Simulation summary

Crystal & Space group & Functional & Mean atomic volume [Å³/atom] \\
\hline
Na$_3$LuO$_2$F$_2$ & #166 & DFT-r2SCAN & 13 \\
Li$_6$Cu$_8$Al$_{15}$ & #164 & DFT-r2SCAN & 14 \\
ZnInPS & #113 & DFT-HSE06 & 23 \\
SrInO(OH)$_3$ & #1 & DFT-PBEsol & 11 \\
LiVPO4 & P4122 & DFT-r2SCAN & 9 \\
Na4Al3Ti3O12Cl & P-43n & DFT-r2SCAN & 17 \\
PbSnS$_2$ & #123 & r2SCAN+rVV10 & 25 \\
TaTcSb & #216 & DFT-r2SCAN & 20 \\
BaAg3CuS3 & Cmcm & DFT-r2SCAN & 21 \\
NaSi$_2$P$_3$ & #9 & r2SCAN+rVV10 & 20 \\
Ba$_2$SiTe$_4$ & #11 & r2SCAN+rVV10 & 37 \\
KMgAs & #129 & DFT-HSE06 & 27 \\